First-principles data

Fm-3m NaI(100) on Pbam Ca2SnO4(101) was studied in r2SCAN+rVV10 with HSE06 band edges, where its valence offset (film less substrate) equals 0.922 eV and its conduction offset (film less substrate) equals 0.916 eV.

Within r2SCAN+rVV10 with HSE06 band edges, Fm-3m Mg2Si(110) on F-43m BN(110) is found to have a valence offset (film less substrate) of 2.64 eV and a conduction offset (film less substrate) of -2.62 eV.